First-principles data

compound	space group	functional	formation energy [eV/atom]
InLiK2Br6	P21/c	r2SCAN+rVV10	-1.6
RuFe3V4	P4/mmm	r²SCAN	-0.1
Rh8MgY3	R3m	r²SCAN	-0.7
TaCsSBr4	C2	r2SCAN+rVV10	-1.4
Y6PN2S3	C2/m	r²SCAN	-2.1
PtHgAsO6	P-31c	r²SCAN	-0.8
Sr7HfN6	Pbcn	r²SCAN	-1.0
BeCaB14	Imma	r²SCAN	-0.3
Ba3S2	R-3m	r2SCAN+rVV10	-1.9
Sn3PtBa	I4mm	r²SCAN	-0.7
GaRh4Mn3	I4/mmm	r²SCAN	-0.5
Sr2Pd4Al5	Pnma	r²SCAN	-0.8